Simulation summary

CdMg₂S₂Se [R3m, no. 160], under 2 GPa pressure by r²SCAN → frequency of the lowest Γ-point optical mode (negative values denote imaginary frequencies) 42.48 cm^-1
SSe₂Zn₃ [P3m1, no. 156] by LDA → calculated minimum direct band gap 1.364 eV
AsCa₄OSb [I4mm, no. 107], under biaxial strain of +0.8% in the (100) plane by MACE-MPA-0 (machine-learned potential) → strain energy 0.930 meV per atom, average in-plane stress (σ_xx + σ_yy)/2 (tensile > 0) 0.741 GPa
AlIn₅P₆ [P3m1, no. 156] by PBEsol → V/N 24.5 Å³/atom
Au₂PdZn [P4/mmm, no. 123] by PBEsol → mean density of states in a window of roughly ±0.2 eV centred on E_F 0.318 states/eV per atom, Hill shear modulus 34.93 GPa, Young's modulus E in the Hill approximation 98.01 GPa, stiffness matrix element C11 192.5 GPa, stiffness matrix element C12 148.2 GPa, stiffness matrix element C13 162.6 GPa
CuGa₂LiO₄ [P-6m2, no. 187] by PBEsol (remark: without LO-TO splitting) → ω_max(Γ) 884 cm^-1
ordered Al₀.₂₅Ga₀.₇₅As₀.₂₅Sb₀.₇₅ [Pmm2, no. 25] by PET-MAD-S 1.6 (machine-learned potential) → Hill shear modulus 32.13 GPa, Young's modulus E in the Hill approximation 80.40 GPa, maximum zone-centre vibrational frequency of the computational cell 334.7 cm^-1, Ga₄AsSb₃–Al₄AsSb₃ mixing energy (Pmm2 endmembers as reference) -7.249 meV per atom, Poisson's ratio ν_H in the Hill approximation 0.251, empirically estimated Vickers hardness 4.852 GPa
Ga2SeTe2 [Imm2], at 8 GPa by PBEsol → frequency of the lowest Γ-point optical mode (negative values denote imaginary frequencies) 50.94 cm^-1
Ba₂O₉SrZr₃ [P3m1, no. 156] by rigid-ion Morse (force field) (remark: doubtful; without LO-TO splitting) → ω_max(Γ) 929 cm^-1
MnPtNi4 [P2/m] by r²SCAN → net magnetization 1.17 μB/atom
lithium uranate (Li₂UO₄) [I4/mmm, no. 139] by r2SCAN+D3(BJ) → ΔH_f -2.71 eV/atom; vs measured: Li2UO4 (Pnma): formation enthalpy -1968.2 kJ/mol, or -2.9141 eV/atom (298.15 K)
ordered Ga₀.₄Al₀.₆As₀.₈Sb₀.₂ [R3m, no. 160] by r²SCAN (remark: without LO-TO splitting) → ω_max(Γ) 381 cm^-1
CN₃Ti₂V₂ [Imm2, no. 44] by PET-OMat-S (machine-learned potential) (remark: without LO-TO splitting) → ω_max(Γ) 682 cm^-1
AgLaPbSeTe₂ [Cmcm, no. 63] by PBEsol → V/N 28.8 Å³/atom
At₆F₃LaY₂ [Cm, no. 8] by PET-MAD-S 1.6+D3(BJ) (machine-learned potential) → Hill shear modulus 12.66 GPa, Young's modulus E in the Hill approximation 32.11 GPa, maximum zone-centre vibrational frequency of the computational cell 265.5 cm^-1, LaFAt₂–YFAt₂ mixing energy (R3m endmembers as reference) 18.92 meV per atom, Poisson's ratio ν_H in the Hill approximation 0.268
ordered CsRb₀.₅K₀.₅S [P-4m2, no. 115] by PBEsol → electron effective mass m* 0.34 m0